Computed values

At the PET-MAD-S 1.6+D3(BJ) (machine-learned potential) level, CO2-III (biaxial ε_∥ = +1.5%, (010) plane) shows an E_strained − E_unstrained of 0.328 meV per atom and an average in-plane normal stress (+ tensile, − compressive) of 0.225 GPa.
According to PBEsol, B2 FeSi (biaxial ε_∥ = +0.5%, (111) plane) has an E_strained − E_unstrained of 0.604 meV per atom and an average in-plane normal stress (+ tensile, − compressive) of 1.945 GPa.
At the SevenNet-0 (machine-learned potential) level, YRhH6 (R-3m) (-2% uniaxial strain along [0001]) shows an E_strained − E_unstrained of 1.141 meV per atom and a longitudinal stress in uniaxial tension (+) or compression (−) of -2.086 GPa.
According to MACE-MPA-0 (machine-learned potential), Hf2CrMn (Fm-3m) (-3% uniaxial strain parallel to [111]) has an E_strained − E_unstrained of 6.411 meV per atom and a longitudinal stress in uniaxial tension (+) or compression (−) of -4.287 GPa.
According to r2SCAN, RbYS2 (R-3m) ([11-20], [0001] shear strain component = +1.2%) has an E_strained − E_unstrained of 0.344 meV per atom and a shear stress of 0.335 GPa.
According to GFN1-xTB (tight binding), Ga2Al3P5 (Cm) (+1.5% uniaxial strain along [100], other dimensions held) has an E_strained − E_unstrained of 2.012 meV per atom and a longitudinal stress in uniaxial tension (+) or compression (−) of 1.944 GPa.
According to PET-OMat-S+D3(BJ) (machine-learned potential), C7H6ClNO4S (P-1) (-1% uniaxial strain along [001]) has an E_strained − E_unstrained of -0.010 meV per atom and a longitudinal stress in uniaxial tension (+) or compression (−) of -0.098 GPa.
At the GFN1-xTB (tight binding) level, HfTi3C2N2 (Pmmm) (biaxial ε_∥ = -0.5%, (001) plane) shows an E_strained − E_unstrained of 0.478 meV per atom and an average in-plane normal stress (+ tensile, − compressive) of -2.139 GPa.
According to PET-OMat-S+D3(BJ) (machine-learned potential), ZrPtS4 (P2/m) (-0.5% uniaxial strain parallel to [001]) has an E_strained − E_unstrained of 0.145 meV per atom and a longitudinal stress in uniaxial tension (+) or compression (−) of -0.485 GPa.
According to PET-OMat-S (machine-learned potential), NaLi2AcP2 (P-3m1) (-0.8% uniaxial strain parallel to [0001]) has an E_strained − E_unstrained of 0.313 meV per atom and a longitudinal stress in uniaxial tension (+) or compression (−) of -0.650 GPa.
According to SevenNet-l3i5 (machine-learned potential), TaNi6Cd (P4/mmm) (-2% biaxial strain in the (001) plane) has an E_strained − E_unstrained of 7.923 meV per atom and an average in-plane normal stress (+ tensile, − compressive) of -5.246 GPa.
According to MACE-MPA-0 (machine-learned potential), CoCu2Al4 (C2/m) ((001) plane strained biaxially by +3%, remaining dimensions unchanged) has an E_strained − E_unstrained of 18.08 meV per atom and an average in-plane normal stress (+ tensile, − compressive) of 6.553 GPa.
According to PBEsol, Ba3Ti2O7 (Imm2) (-1% biaxial strain in the (010) plane) has an E_strained − E_unstrained of 2.211 meV per atom and an average in-plane normal stress (+ tensile, − compressive) of -2.397 GPa.
According to PBEsol, Ti3InN (Pm-3m) ((001) plane strained biaxially by +2%, remaining dimensions unchanged) has an E_strained − E_unstrained of 10.82 meV per atom and an average in-plane normal stress (+ tensile, − compressive) of 6.104 GPa.
At the rev-vdW-DF2 level, LaF2I (R-3m) (biaxial ε_∥ = -3%, (0001) plane) shows an E_strained − E_unstrained of 22.00 meV per atom and an average in-plane normal stress (+ tensile, − compressive) of -5.618 GPa.
According to PET-OMat-S (machine-learned potential), Sc3IrZn2 (I4/mmm) ((001) plane strained biaxially by +2%, remaining dimensions unchanged) has an E_strained − E_unstrained of 9.361 meV per atom and an average in-plane normal stress (+ tensile, − compressive) of 4.001 GPa.